With DFT-r2SCAN, we obtain for Na₂Mo₂O₇ (Cmce, orthorhombic) an average on-site harmonic force constant for sodium of 44 N/m, an average on-site harmonic force constant for molybdenum of 873 N/m and an average on-site harmonic force constant for oxygen of 261 N/m.
With DFT-r2SCAN, we obtain for KPO2NH (R-3) a theoretical band gap of 6.07 eV.
With r²SCAN with spin–orbit coupling, we obtain for holes in LiAsF6·3H2O (P63mc) a (S²σ/τ)_max at T = 300 K of 11 ×10¹⁰ W/(m K² s), a (S²σ/τ)_max at T = 600 K of 18 ×10¹⁰ W/(m K² s) and a (S²σ/τ)_max at T = 900 K of 26 ×10¹⁰ W/(m K² s).
Calculations on DyNiSb (F4̄3m, cubic) (at 600 K) with DFT-r2SCAN yield a phonon frequency below which 50% of the heat is carried of 71 cm⁻¹ and a phonon frequency below which 90% of the heat is carried of 143 cm⁻¹.
Calculations on Ba₆PtS₅ (C2/m, monoclinic) with r²SCAN+rVV10 yield a 1D u_rms(Ba) at 0 K of 0.040 angstrom, a 1D u_rms(Pt) at 0 K of 0.040 angstrom and a 1D u_rms(S) at 0 K of 0.057 angstrom.
With r²SCAN with spin–orbit coupling, we obtain for Ag₂CdSiTe₃Se (Cm, monoclinic) (remark: The undoped crystal's own electrons and holes change the coefficient by 10 μV/K or more up to 10¹⁸ per cm³ at 600 K and up to 10¹⁹ at 900 K, and the second set's often at heavier doping and lower temperature too. Those values hang on the gap, and on giving electrons and holes the same relaxation time. r2SCAN usually makes a gap too narrow. HSE06 gives these bands a gap of 1.01 eV) an intrinsic carrier density at 300 K of 3.1e+13 per cm³, an intrinsic carrier density at 600 K of 4.1e+16 per cm³ and an intrinsic carrier density at 900 K of 7.2e+17 per cm³.
Calculations on CaCu₂F₈ (I422, tetragonal) with r²SCAN with spin–orbit coupling (remark: The undoped crystal's own electrons and holes change the coefficient by 10 μV/K or more up to 10¹⁸ per cm³ at 900 K, and the second set's often at heavier doping and lower temperature too. Those values hang on the gap, and on giving electrons and holes the same relaxation time. r2SCAN usually makes a gap too narrow. HSE06 gives these bands a gap of 3.84 eV; The holes are so heavy that they may hop rather than move in bands, which the calculation assumes) yield a σ/τ (undoped, 900 K) of 0.00027 ×10¹⁸ per Ω m s.
With DFT-r2SCAN, we obtain for Li₈CeO₆ (R3̄, rhombohedral) (at 300 K) a phonon thermal conductivity of 3.1 W/mK, a κ_lat without phonon-isotope scattering of 3.1 W/mK, a lattice thermal conductivity at a grain size of 100 nm of 2.5 W/mK, a lattice heat diffusivity of 0.97 mm²/s, a heat capacity at constant volume (Cv) of 3.22 MJ/(m³ K) and a heat-capacity-weighted mean anharmonic linewidth relative to frequency (%) of 7.6.
With DFT-r2SCAN, we obtain for Cr3IrN (Pm-3m) an average volume per atom of 11.7 Å^3/atom.
With DFT-r2SCAN, we obtain for WN2 (Fd-3m) a ν of the strongest IR band of 648 cm⁻¹, a maximum IR mode intensity of 29085 km/mol, a ΣI_IR of 29118 km/mol and a wavenumber of the highest-lying longitudinal polar phonon of 1076 cm⁻¹.
With DFT-r2SCAN, we obtain for BiRhTiO6 (P312) (at 300 K) a 50% quantile of the κL-weighted phonon frequency distribution for a 100 nm grain size of 73 cm⁻¹ and a 90% quantile of the κL-weighted phonon frequency distribution for a 100 nm grain size of 189 cm⁻¹.
Calculations on ZnBeSe₂ (Cm, monoclinic) (at 600 K) with DFT-r2SCAN yield a 3rd-order/2nd-order force ratio in percent for thermal displacements with classical statistics of 26, a four-phonon scattering as a percentage of all scattering of heat-carrying phonons of 15 and a Wigner coherence term as a percentage of total κL of 2.